NbNiAs (space group Pnma)
functional: r2SCAN
4d-projected local density of states at the Fermi level per eV per niobium atom: 0.24
3d-projected local density of states at the Fermi level per eV per nickel atom: 0.15
4s-projected local density of states at the Fermi level per eV per arsenic atom: 0.004
4p-projected local density of states at the Fermi level per eV per arsenic atom: 0.040

OsCl2F2 (space group Cmmm)
functional: r2SCAN+rVV10
largest local spin moment inside an integration sphere: 0.90 Bohr magnetons

Ca2AcRuO6 (space group Pc)
functional: r2SCAN
antiferromagnetic transition temperature: 23 K
T_MFA: 41 K
Curie–Weiss θ: -103 K
bandwidth of the spin-wave dispersion: 9.2 meV
max. magnon speed: 5.1 km/s
lowest magnon velocity: 3.2 km/s

Mg30CoNbO32 (space group P4/mmm)
functional: r2SCAN+U
V/N: 9 Å^3/atom